crystal, space group, theory, result
Li6YSb3, "R-3m, no. 166", r2SCAN meta-GGA, shear modulus μ 33 GPa; Young's modulus of elasticity 79 GPa
calcium orthotellurate (Ca3TeO6), "P-31c, no. 163", r2SCAN meta-GGA, density 3.97 g cm⁻³; E_hull (compound itself excluded from the hull) 26 meV atom⁻¹; E_coh 5.15 eV atom⁻¹
(001) Cs2CaH4 surface, "I4/mmm, no. 139", r²SCAN+rVV10, surface energy per unit area 0.2 J/m2
Na2ThBr4Cl2, "P4_2/mnm, no. 136", r²SCAN+rVV10, calculated energy gap 4.4 eV